First-principles data

1. K2 O11 Ta4 (space group R-3c, rhombohedral): r²SCAN first-neighbor distance r(Ta–O) 1.95 Å, first-neighbor distance r(K–O) 2.66 Å
2. 51R-SiC: r²SCAN pressure derivative of the band gap 0.5 meV/GPa, calculated band gap volume deformation potential -0.12 eV, calculated slope of the minimum direct gap vs. ln(V/V0) -0.36 eV, bulk modulus 228 GPa; vs experimental value: SiC (3C, F-43m): pressure slope of the gap -4 meV/GPa (indirect gap, initial slope at zero pressure, corrected for TO(X) phonon shift, optical absorption); SiC (β (3C), F-43m): bulk modulus 225 GPa (298 K, from elastic constants)
3. Ga5 Mg1 (space group C2/m, monoclinic): r²SCAN unscreened Drude plasma energy 9.55 eV, lowest principal unscreened plasma frequency 9.15 eV, lowest plasmon energy ħω_pl 13.62 eV, −Re(ε)/Im(ε) at a wavelength of 633 nm 1.6, fraction of incident sunlight absorbed by an opaque specimen 12 %, visible light transmission (VLT) through a 10 nm film 10 %
4. Ir2 La2 Y1 (space group P4/mbm, tetragonal): r²SCAN elastic tensor component C11 94.8 GPa, elastic tensor component C12 76.2 GPa, elastic tensor component C13 63.8 GPa, elastic tensor component C33 118 GPa, elastic tensor component C44 18.9 GPa, elastic tensor component C66 28.5 GPa
5. Cr1 Cu1 Ge1 S4 (space group Imma, orthorhombic): HSE06 calculated energy band gap 0.8 eV
6. TiFeNiPt (space group Pmmm): r²SCAN Fermi-level DOS including spin-orbit effects 0.34 per eV per atom, atomisation energy per atom including spin-orbit effects 5.30 eV/atom
7. Hf1 Mn1 Nb1 (space group Imma, orthorhombic): r²SCAN (remark: metallic, and in good metals electrons carry most of the heat) B/G ratio 1.95, longitudinal sound velocity 4.51 km s⁻¹, S-wave velocity VS 2.49 km s⁻¹, Debye velocity 2.77 km s⁻¹, Debye temperature 316 K, minimum phonon thermal conductivity 0.77 W m⁻¹ K⁻¹
8. Cd1 Er1 Ni4 (space group F-43m, cubic): r²SCAN reflectivity (450 nm) 46 %, reflectivity (550 nm) 62 %, reflectivity (633 nm) 68 %, reflectivity (650 nm) 69 %